- InGaZnO4 (amorphous, low density, 5.53 g/cm³), O atom (neighbours Ga at 1.98 Å (which has 4 O), Zn at 2.01 Å (4 O), In at 2.09 Å (5 O), Zn at 2.22 Å (5 O); 2.31 Å from the defect) at an O vacancy holding one H (charge -1; as H on metal; the missing O was bonded to 2 In and 1 Ga; nearest metals In at 1.4 Å, In at 2.1 Å, Ga at 2.7 Å, Ga at 3.2 Å and Zn at 3.2 Å): LAK on r2SCAN geometries (remark: such values missed their lab check; a learned potential made the glass; it may ionize in a larger cell; metals trap two of the electrons, and in HSE06 such forms are almost never as stable as charge +1; the sign means little, as η is near 1) ¹⁷O quadrupole coupling constant (C_Q) 3.41 MHz, EFG asymmetry parameter η 0.97